When chalcopyrite CuBS2 (-0.5% (001) biaxial strain) is calculated with DFT-PBEsol, the elastic strain energy is 0.544 meV atom⁻¹.
We ran rigid-ion Morse (force field) on tetragonal zirconium oxide (+2.4% (001) biaxial strain) (remark: doubtful) and found that its elastic strain energy is 28.05 meV atom⁻¹ and its mean in-plane normal stress in the tension-positive convention is 16.29 GPa.
When Al2 Cl2 Cu2 P1 Sb1 (space group C2, monoclinic) (+1.6% (100) biaxial strain) is calculated with PET-OMat-S (machine-learned potential), the elastic strain energy is 3.262 meV atom⁻¹ and the mean in-plane normal stress in the tension-positive convention is 1.244 GPa.
We ran DFT-PBEsol on LiH (space group Fm-3m) (-1.6% uniaxial strain along [111]) and found that its elastic strain energy is 0.834 meV atom⁻¹ and its σ (uniaxial, tension positive) is -1.641 GPa.
We ran PET-MAD-S 1.6 (machine-learned potential) on a nanosheet of Bi1 In1 Sb4 Te9 (biaxial in-plane strain ε = +0.8%) and found that its elastic strain energy is 0.882 meV atom⁻¹ and its average in-plane stress (tensile positive) is 0.548 N/m.
When vacancy-ordered double perovskite cesium hexachlorotellurate (space group Fm-3m, cubic) (-1% (001) biaxial strain) is calculated with DFT (r2SCAN), the elastic strain energy is 0.413 meV atom⁻¹ and the mean in-plane normal stress in the tension-positive convention is -0.209 GPa.
We ran MACE-MPA-0 (machine-learned potential) on Mg2PCl (space group R3m) (-1.2% biaxial strain in the (0001) plane) and found that its elastic strain energy is 2.149 meV atom⁻¹ and its mean in-plane normal stress in the tension-positive convention is -1.136 GPa.
We ran DFT (LDA) on wurtzite indium(III) antimonide (uniaxial strain ε = -0.75% along [1-100]) and found that its elastic strain energy is 0.307 meV atom⁻¹ and its σ (uniaxial, tension positive) is -0.425 GPa.
We ran rigid-ion Morse (force field) on ordered Mg0.5Zn0.5O (space group R-3m, rhombohedral) (uniaxially strained by +4.5% along [0001], zero transverse strain) and found that its elastic strain energy is 18.55 meV atom⁻¹ and its σ (uniaxial, tension positive) is 13.92 GPa.
When Al2 Ga3 In1 N6 (space group P-4m2, tetragonal) (+3% biaxial strain parallel to (001), zero out-of-plane strain) is calculated with DFT-PBE, the elastic strain energy is 23.69 meV atom⁻¹ and the mean in-plane normal stress in the tension-positive convention is 9.895 GPa.
When Ir1 La1 Si3 (space group I4mm, tetragonal) (-2.25% (110) biaxial strain) is calculated with MACE-MPA-0 (machine-learned potential), the elastic strain energy is 13.61 meV atom⁻¹ and the mean in-plane normal stress in the tension-positive convention is -5.288 GPa.
We ran PET-OMAD-S (machine-learned potential) on a nanosheet of Bi2Te3 (bismuth(III) telluride) (biaxial in-plane strain ε = +0.75%) and found that its elastic strain energy is 0.638 meV atom⁻¹ and its average in-plane stress (tensile positive) is 0.408 N/m.
When trigonal Se (space group P3221) (-2% biaxial strain in the (0001) plane) is calculated with PBE+D3(BJ), the elastic strain energy is 2.242 meV atom⁻¹ and the mean in-plane normal stress in the tension-positive convention is -0.714 GPa.
We ran DFT-PBE on ordered Hf0.5Zr0.5O2 (space group P-4m2, tetragonal) (uniaxial strain ε = +0.8% along [110]) and found that its elastic strain energy is 0.841 meV atom⁻¹ and its σ (uniaxial, tension positive) is 3.235 GPa.
When ordered Mg0.5Zn0.5SiO3 (space group R3, rhombohedral) (+1% (10-10) biaxial strain) is calculated with rigid-ion Morse (force field), the elastic strain energy is 1.988 meV atom⁻¹ and the mean in-plane normal stress in the tension-positive convention is 3.320 GPa.
When Co (space group Fm-3m) (+1% biaxial strain in the (110) plane, other dimensions held) is calculated with MACE-MPA-0 (machine-learned potential), the elastic strain energy is 3.175 meV atom⁻¹ and the mean in-plane normal stress in the tension-positive convention is 4.505 GPa.
We ran DFT-PBE on ordered Al0.75Sc0.25N (space group P-43m, cubic) (uniaxial strain ε = -0.8% along [110]) and found that its elastic strain energy is 0.551 meV atom⁻¹ and its σ (uniaxial, tension positive) is -1.809 GPa.
When InGa2N3 (space group P3m1) (+2.4% uniaxial strain along [1-100]) is calculated with MACE-MPA-0 (machine-learned potential), the elastic strain energy is 4.275 meV atom⁻¹ and the σ (uniaxial, tension positive) is 4.352 GPa.
When ordered Ga0.25In0.75Sb (space group Amm2, orthorhombic) (uniaxial strain ε = +1.2% along [010]) is calculated with DFT-PBEsol, the elastic strain energy is 0.873 meV atom⁻¹ and the σ (uniaxial, tension positive) is 0.719 GPa.
We ran PET-OMat-S (machine-learned potential) on HfGe2TiO8 (space group C2/m) (-2% biaxial strain in the (010) plane) and found that its elastic strain energy is 9.654 meV atom⁻¹ and its mean in-plane normal stress in the tension-positive convention is -7.440 GPa.
When ordered Ga2.5Al0.5N2As (space group P3m1, trigonal) (shear strain of +0.75% between the [0001] and [1-100] directions) is calculated with DFT-PBEsol, the elastic strain energy is 0.097 meV atom⁻¹ and the shear stress σs is 0.300 GPa.
We ran SevenNet-0 (machine-learned potential) on ordered Hf0.5Zr0.5C (space group R-3m, rhombohedral) (-2.4% (0001) biaxial strain) and found that its elastic strain energy is 21.32 meV atom⁻¹ and its mean in-plane normal stress in the tension-positive convention is -11.32 GPa.
We ran DFT-PBEsol on β-manganese(IV) oxide (space group P4_2/mnm, tetragonal) (+2.4% biaxial strain parallel to (001), zero out-of-plane strain) (remark: doubtful) and found that its elastic strain energy is 17.00 meV atom⁻¹.
We ran EAM (force field) on Co2 Ni1 Pd1 Pt2 (space group C2/m, monoclinic) (-1% (001) biaxial strain) and found that its elastic strain energy is 2.154 meV atom⁻¹ and its mean in-plane normal stress in the tension-positive convention is -2.688 GPa.
When In2SSe2 (space group P-3m1) (+2% biaxial strain in the (0001) plane) is calculated with DFT (LDA), the elastic strain energy is 7.145 meV atom⁻¹ and the mean in-plane normal stress in the tension-positive convention is 2.378 GPa.
When CuCrO2 (space group C2/m) (+2.4% uniaxial strain along [001]) is calculated with PET-OMat-S (machine-learned potential) (remark: doubtful), the elastic strain energy is 3.387 meV atom⁻¹ and the σ (uniaxial, tension positive) is 4.888 GPa.
We ran DFT-PBE on B1 yttrium mononitride (uniaxial strain ε = +0.8% along [110]) and found that its elastic strain energy is 0.756 meV atom⁻¹ and its σ (uniaxial, tension positive) is 2.317 GPa.
We ran DFT-PBE on Cd1 Pb2 Sn3 Te6 (space group P4/mmm, tetragonal) (uniaxial strain ε = +1% along [110]) and found that its elastic strain energy is 1.027 meV atom⁻¹ and its σ (uniaxial, tension positive) is 0.963 GPa.
When SnSi4C2Ge3 (space group Cm) (+2% biaxial strain in the (001) plane) is calculated with MACE-MPA-0 (machine-learned potential), the elastic strain energy is 5.239 meV atom⁻¹ and the mean in-plane normal stress in the tension-positive convention is 2.305 GPa.
We ran GFN1-xTB (tight binding) on rhombohedral Bi2Se3 (space group R-3m) (-1% biaxial strain in the (0001) plane) and found that its elastic strain energy is 1.206 meV atom⁻¹ and its mean in-plane normal stress in the tension-positive convention is -0.763 GPa.
When Mg1 O4 Sn3 (space group Amm2, orthorhombic) (+1.6% biaxial strain parallel to (001), zero out-of-plane strain) is calculated with PET-MAD-S 1.6+D3(BJ) (machine-learned potential), the elastic strain energy is 5.116 meV atom⁻¹ and the mean in-plane normal stress in the tension-positive convention is 2.833 GPa.
We ran rigid-ion Morse (force field) on Ba2ZrTiO6 (space group P4/mmm) (+1% biaxial strain in the (100) plane, other dimensions held) and found that its elastic strain energy is 3.442 meV atom⁻¹ and its mean in-plane normal stress in the tension-positive convention is 3.866 GPa.